Compound & Symmetry & Theory & Modulus of the copper nuclear quadrupole coupling e²Qq/h [MHz] & Highest NQR transition frequency for Cu [MHz] & In-site V$_{zz}$ [×10²¹ V/m²] & (V$_{xx}$ − V$_{yy}$)/V$_{zz}$ at the In site & Modulus of the indium nuclear quadrupole coupling e²Qq/h [MHz] & Highest NQR transition frequency for In [MHz] \\
\hline
TiCuIn & Cmcm, No. 63 & DFT-r2SCAN & 2.13 & 1.07 & -10.0 & 0.48 & 187 & 30.5 \\